Calculated properties

When the Ca2NiCu(11-20) surface (space group R3m) (4.0 Å thick) is calculated with mBEEF (remark: doubtful: it includes the strain energy of another functional's geometry), the surface formation energy is 0.81 J m-2. When the ordered Rb0.5Li0.5Cl(100) surface (space group P4/nmm) (11.8 Å thick) is calculated with HSE12s, the calculated Eg (direct) is 6.246 eV. When the point defect As_S (site 2 of 5) in NbW2S5Te (space group Cm) (10% As doping) is calculated with DFT (r2SCAN), the density of electronic states g(E) within roughly 0.4 eV on either side of the Fermi level is 0.444 states/eV per atom. When a nanosheet of Hf2SnS4Se2 (space group Cm) (1-layer slab) is calculated with HSE06+D3, the cleaving energy is 0.22 J m-2.